{"compound": "orthorhombic Ti9V9Zn17Ga37", "space_group": "Immm", "method": "DFT-r2SCAN", "bulk elastic modulus [GPa]": 106}
{"compound": "tetragonal NbMo7Ge4Si12", "space_group": "P4/mmm", "method": "DFT-r2SCAN", "shear modulus G [GPa]": 176, "Young's modulus of elasticity [GPa]": 409}
{"compound": "orthorhombic SrSnO3", "space_group": "Pnma", "system": "(101) surface", "method": "DFT-r2SCAN", "surface energy [J m-2]": 1.33}
{"compound": "monoclinic ordered Cu2Cd0.5Zn0.5GeO4", "space_group": "P2/c", "method": "DFT-r2SCAN", "remark": "no self-trapped carrier was found", "self-trapping energy EST for electrons [eV]": 0.00}